1. BaH2 [Pnma]: r2SCAN meta-GGA magnetic moment 0.00 μB per atom
2. NiTeS [C2/m]: r2SCAN meta-GGA magnetic moment 0.00 μB per atom